PET-OMAD-S (machine-learned potential) run on YSc2InN4 (Pmm2, #25), -1% biaxial strain in the (001) plane finished: E_strained − E_unstrained = 3.005 meV atom⁻¹, average in-plane stress (tensile positive) = -3.968 GPa
DFT-PBEsol run on InGa6As2Sb5 (R3m, #160) finished: heat of formation = -0.13 eV atom⁻¹